{"compound": "star-C4 adsorbed on Rh(111)", "system": "star-C4: three bare carbon atoms around a fourth", "method": "rev-vdW-DF2", "shortest bond from adsorbate C to surface Rh [Å]": 1.99, "C-C bond length within the adsorbate [Å]": 1.51}